First-principles data

Compound  Symmetry  System  Method  Valence band maximum below the vacuum level [eV]
monoclinic SrCaZn4P4(010) slab  C2/m, No. 12  slab thickness = 8.0 Å  PW91  3.8